| Compound | Theory | Remark | Energy change on adsorbing an isolated atom on the surface (negative if bound) [eV] |
|---|---|---|---|
| lone Mo adatom on the Sb-alloyed Cu(100) surface, with Sb in 25% of top-layer sites | RPBE | the same calculation in r2SCAN+rVV10 missed its lab check on metal adatoms; the adatom is metastable, as it's lower once it enters or rearranges the surface; the added element's arrangement is assumed | -1.869 |